First-principles data

Task: estimate the DD-r2SCANH result for C6H6N2O5 (P21/c) (at 1 GPa).
Answer: theoretical band gap 6.16 eV

Task: estimate the HSE06 hybrid DFT result for Ca$_3$MoO$_6$ (C2/m).
Answer: formation energy -2.72 eV per atom

Q: What does r2SCAN meta-GGA give for MnAl$_2$Ge (Cmcm) (magnetic moments reversed on every other (001) plane)?
A: The density of states within about 0.4 eV of the Fermi level is 0.255 states/eV per atom, the largest spin moment on one atom is 1.670 μB and the energy relative to the ferromagnetic start is -68.22 meV per Mn atom.

Task: estimate the r2SCAN meta-GGA result for MgV$_2$O$_5$ (Cmcm) (+3.38% [001]/[100] shear strain).
Answer: mean distance to the nearest neighbour 1.803 Å, shortest distance from V to its first shell of neighbours 1.633 Å and longest distance from V to its first shell of neighbours 1.633 Å